{"compound": "Ti4IrGa", "space_group": "C2/m", "method": "DFT (r2SCAN)", "mean Bader effective charge QB of Ti [e]": 0.81, "mean Bader effective charge QB of Ir [e]": -2.07, "mean Bader effective charge QB of Ga [e]": -1.05}
{"compound": "FrGdSe4", "space_group": "P4/nbm", "method": "r2SCAN+rVV10", "energy above hull (E_hull) [meV per atom]": 0.0, "density [g cm⁻³]": 6.39, "E_form (SOC) [eV per atom]": -1.347}